crystal	system	theory	remark	result
solid Ti(C14H19)Cl3 (C14H19 has SMILES CC1=C(C)C(C)c2c1c(C)[c-](C)c2C)	crystalline molecular solid of P212121 symmetry, 4 formula units per primitive unit cell	rev-vdW-DF2	-	mass density 1.490 g/cm3; minimum cell length 7.429 Å; second-smallest lattice parameter, median(a, b, c) 12.317 Å; longest cell axis length 16.641 Å
a-Si3N4 surface bearing 4.3 NH2 groups and 4.3 NH groups per nm²	reaction N-H* + Hf(OtBu)4 → N-Hf(OtBu)3* + tBuOH (Hf(OtBu)4 = tetrakis(tert-butoxo)hafnium) at a full inhibitor layer of acetylacetone (enol) (bound by Hacac + NH2* → C5H7O2* + NH3; 3.4 per nm²), lateral cell area: 1.16 nm²	r2SCAN+rVV10	not checked against measurements; crowded by its periodic images; from a constrained structure, not a true saddle; its edge-sharing tetrahedra may be unusually reactive; one patch of a glass that a learned potential made; other bonds change too; the slab has a lower form	activation barrier from the adsorbed state 7.95 eV
hydroxylated monoclinic ZrO2(-111), with 4.5 bridging OH per nm²	H2O adsorbed on a full inhibitor layer of (dimethylamino)trimethylsilane (bound by SiMe3(NMe2) + H* → SiC3H9* + C2H7N; 3.0 per nm²), 1.33 nm² cell	transition-state theory on optB88-vdW//r2SCAN+rVV10	r2SCAN+rVV10 missed its lab check on layers' densities and losses	Arrhenius E_a for molecular desorption at 250 °C 0.66 eV; log10 of the first-order rate constant for molecular desorption in s⁻¹ at 150 °C 8.7; log10 of the first-order rate constant for molecular desorption in s⁻¹ at 250 °C 10.2; log10 of the first-order rate constant for molecular desorption in s⁻¹ at 350 °C 11.2; log10 of the first-order rate constant for molecular desorption in s⁻¹ at 450 °C 12.0
indium gallium oxide (amorphous, 3 In per 1 Ga)	O atom (bonded to 2 In and 1 Ga; 2.66 Å from the defect) at an O vacancy holding one H (charge +1; as H on metal; the missing O was bonded to 2 In and 2 Ga; nearest metals Ga at 2.0 Å, In at 2.1 Å, Ga at 2.3 Å, In at 2.7 Å and Ga at 3.3 Å)	r2SCAN meta-GGA	such values missed their lab check; a learned potential made the glass	nuclear quadrupole coupling constant C_Q of ¹⁷O 4.25 MHz; η (EFG) 0.41
amorphous TiO2 with 4.1 OH per nm²	bis(cyclopentadienyl)ruthenium adsorbed, 1.46 nm² cell	HSE06-D3(BJ)//r2SCAN+rVV10	not checked against measurements; one patch of a glass that a learned potential made	non-dissociative adsorption energy (negative if bound) -1.24 eV
a shorted capacitor of polar (Pca21) Hf0.5Zr0.5O2 (111) between Ru(0001) electrodes	6 cation planes thick, ordered alloy, hcp Ru strained to fit the film, abrupt single-domain model, polarization counted from cubic fluorite, with 1 O removed for each outermost cation at its top interface, polarized away from the top interface	LDA on r2SCAN+rVV10 geometries	not checked against measurements	out-of-plane electric field E_z inside the film (negative if antiparallel to P) 2.5 MV/cm
a-In–Ga–Zn–O with cation ratio In:Ga:Zn = 2:1:2	O atom (bonded to 1 In and 3 Zn; 3.66 Å from the defect) at an O vacancy holding one H (charge +1; as H on metal; the missing O was bonded to 2 In and 2 Zn; nearest metals In at 2.1 Å, In at 2.3 Å, Zn at 2.5 Å, Zn at 3.1 Å and In at 3.7 Å)	LAK on r2SCAN geometries	such values missed their lab check; a learned potential made the glass; the sign means little, as η is near 1	nuclear quadrupole coupling constant C_Q of ¹⁷O 2.10 MHz
gaseous Y(SiH3)Cl2⁻	doublet, anion of: dichloro(silyl)yttrium	ωB97X-D3(BJ)	-	distance between the yttrium and silicon atoms 2.918 Å; central atom–ligand distance d(Y–Cl) 2.501 Å; angle between two Y–Cl bonds 117 deg; smallest angle between Y–Cl and Y–Si bonds at the same Y atom 110 deg; largest Cl–Y–Si bond angle 111 deg
amorphous In-Ga-Zn oxide (In:Ga:Zn = 5:1:3)	In atom (neighbours O at 2.04, 2.11, 2.18 and 2.28 Å; H at 1.84 Å; nearest metal Zn at 3.28 Å; 1.84 Å from the defect) at an O vacancy holding one H (charge +1; as H on metal; the missing O was bonded to 2 In, 1 Ga and 1 Zn; nearest metals In at 2.0 Å, In at 2.2 Å, Zn at 2.5 Å, Ga at 2.8 Å and Zn at 3.6 Å)	r2SCAN meta-GGA	such values missed their lab check, which had only other elements; a learned potential made the glass; the structure isn't a minimum in HSE06	¹¹⁵In nuclear quadrupole coupling constant (C_Q) -204 MHz; η (EFG) 0.49
Al in place of Ti in the a-HfO2 stack between TiN(111) electrodes, with an added 5.2 O/nm²	site in the electrode's interface layer (interface 1), CN(N) = 3, CN(O) = 3, 8.6×10¹³ cm⁻²	r2SCAN meta-GGA	one site in one model; the oxide holds a little charge at the Fermi level; only its sign was checked against measurements	change in electron barrier height, ΔΦ_B,n (positive = higher EWF) -0.03 eV
HI adsorbed on bare NiSi(010), in the setting Pnma, whose b is the shortest axis	coverage 0.89 per nm², reacted: split into I (on Si) and H (on Si), 1 I-H bond opened	vdW-DF2	not checked against measurements; the thin slab distorts; other products may be lower	reactive adsorption energy from the gas (negative if exothermic) -2.95 eV
Si(100)-(2×1) with H-Si-Si-H surface dimers	reaction Si-H* + B2H6 → Si-B2H5* + H2 (ligand exchange on a hydrogen-ended surface), 1.18 nm² slab cell	transition-state theory on HSE06-D3(BJ)//r2SCAN+rVV10	not checked against measurements; other bonds change too	log10 of the surface reaction rate constant in s⁻¹, starting from the adsorbed state, at 300 °C 1.5; log10 of the surface reaction rate constant in s⁻¹, starting from the adsorbed state, at 400 °C 3.1
gas-phase dissociation RuMe(CO)2 → RuMe(CO) + CO	-	B2GP-PLYP-D3(BJ)//ωB97X-D3(BJ)	not checked against measurements	bond dissociation energy at 0 K 1.74 eV
Mg-doped rutile TiO2 with 1 Mg replacing Ti and 1 O vacancy per 12 formula units	lowest arrangement found, stress-free, space group Pm, the ideal rutile cell's axes a ≤ b, single domain at 0 K and fixed strain	DFT-LDA	the same calculation in r2SCAN+rVV10 missed its lab check; the cell is polar, so this may be a frozen ferroelectric's response; undoped rutile TiO2 comes out much too soft	large-signal ε_r (E ∥ c, ±1 MV/cm) 196; induced polarization at 1 MV/cm in the stiffer direction along the c axis 13.31 μC/cm²; energy-storage density W at E = 1 MV/cm (E ∥ c, stiffer polarity) 5.59 J/cm³; field-induced polarization at 1 MV/cm along c (softer field polarity) 21.25 μC/cm²; W_st at 1 MV/cm (field along the softer of ±c) 9.25 J/cm³
isolated neutral Cu–Cs diatomic system	for the lowest-energy unrestricted determinant found	scalar-relativistic r2SCAN	the basis may hold a barely bound electron too tightly	total spin squared ⟨S²⟩ at an interatomic distance of 0.4 Å 0.00
protolytic elimination of HI from MoO2I2 + HCl to form MoO2ClI in the gas phase	-	transition-state theory with Eckart tunneling on ωB97M-V//ωB97X-D3(BJ)	this method missed its lab check on rates	log10 of the bimolecular rate constant in cm³/(molecule·s) at 100 °C (high-pressure limit) -22.2; log10 of the bimolecular rate constant in cm³/(molecule·s) at 200 °C (high-pressure limit) -20.3; log10 of the bimolecular rate constant in cm³/(molecule·s) at 300 °C (high-pressure limit) -19.0; log10 of the bimolecular rate constant in cm³/(molecule·s) at 400 °C (high-pressure limit) -18.1
CHCHCHC adsorbate on RuAl(100), Al-terminated	-	optB88-vdW//rev-vdW-DF2	the same calculation in rev-vdW-DF2 missed its lab check	reaction energy of formation from gaseous CH4 and gaseous H2 5.33 eV
clean Mo(110)	N atom (in NH2; bonded to 2 H, and to 2 Mo of the surface; one of 2 alike) of the adsorbed product of the step N2H4 → NH2* + NH2* (N2H4 dissociates at its N-N bond), adsorbate coverage of 0.89 per nm²	RPBE ΔSCF on r2SCAN+rVV10 geometries	the product may have lower forms	N 1s core-electron binding energy (CEBE) from E_F on a scale anchored to one measured line 398.08 eV
gaseous hexafluorobutadiene (C4F6)	F atom (bonded to C; F-C 1.31 Å; one of 4 alike), free gas-phase molecule	r2SCAN ΔSCF on r2SCAN+rVV10 geometries	-	F 1s photoelectron peak position on a vacuum-referenced binding-energy scale calibrated with one experimental line 694.76 eV; F 1s binding energy minus that of F bonded to H in gaseous HF 0.45 eV; initial-state contribution to the fluorine 1s chemical shift from fluorine bonded to hydrogen in HF vapour 2.20 eV; final-state term of ΔBE(F 1s) vs. gas-phase HF (reference F bonded to H) -1.75 eV
3-cation-layer free-standing (0001) slab of hexagonal wurtzite AlN (P63mc)	2×2 surface unit cell, area 33 Å², 3 F⁻ added to the positively charged face and an equal number of H⁺ to the negatively charged face	HSE06 on r2SCAN+rVV10 geometries	not checked against measurements	surface energy σ (mean of both faces, relative to the crystal and free HF at 0 K) -0.1 J m-2; energy relative to bulk wurtzite (P63mc) and isolated HF at 0 K -24.3 meV per cation
gas-phase dissociation norbornadiene → C7H7 (SMILES C1=CC2C=C[C]1C2) + H	parent molecule: bicyclo[2.2.1]hepta-2,5-diene	PBE0-D3(BJ)//ωB97X-D3(BJ)	not checked against measurements	bond dissociation energy at 0 K 4.49 eV
amorphous SiO2 with 4.1 OH per nm²	Mo(CO)6 adsorbed on a full inhibitor layer of CF3COOH (bound by CF3COOH + OH* → C2O2F3* + H2O; 3.4 per nm²), less one molecule per cell,, 1.45 nm² cell	transition-state theory on r2SCAN+rVV10	not checked against measurements; one patch of a glass that a learned potential made; the slab has a lower form; with estimated vibrations	Arrhenius E_a for molecular desorption at 250 °C 0.57 eV; log10 of the desorption prefactor of the molecularly adsorbed species in s⁻¹ at 250 °C 16.4; log10 of the first-order rate constant for molecular desorption in s⁻¹ at 150 °C 9.6; log10 of the first-order rate constant for molecular desorption in s⁻¹ at 250 °C 11.0; log10 of the first-order rate constant for molecular desorption in s⁻¹ at 350 °C 11.8
indium gallium oxide (amorphous, 1 In per 1 Ga)	In atom (bonded to 6 O at 2.05 to 2.39 Å), pristine, quenched model 2	HSE06 on r2SCAN geometries	such values missed their lab check, which had only other elements; a learned potential made the glass	¹¹⁵In nuclear quadrupole coupling constant (C_Q) -337 MHz
HCl-induced splitting of Ga(OH)2(H2O)-SbH2 (GaSb model cluster) at its Ga–Sb bond under aqueous conditions	3 extra explicit H2O, [preassociated etchant] = 1 M, via initial coordination of the entering group to the metal	LC-ωPBE-D3(BJ)/SMD//B3LYP-D4	this method missed its lab check; includes the metal's uptake of water; the metal may hold too few waters	Gibbs free energy of association of the separated reactants into the reactant complex at 25 °C -28.0 kJ mol⁻¹; Gibbs free energy of the first transition state (Ga-Cl bond formation) relative to the separated reactants at 25 °C -9.7 kJ mol⁻¹; free energy of intermediate 1 (bond not yet cleaved, new ligand other than water bound to the metal) at 25 °C with respect to the separated reactants -52.8 kJ mol⁻¹; G_rel of the 2nd TS (2 H transfers, T = 25 °C, zero at isolated reactants) 32.7 kJ mol⁻¹; relative Gibbs energy ΔG of INT2 (bond uncleaved, incoming non-water group bound to the metal, 25 °C, separated reactants as zero) -6.2 kJ mol⁻¹; Gibbs energy of the third transition state relative to the separated reactants (Ga-O forms and Ga-Sb breaks, 25 °C) 5.4 kJ/mol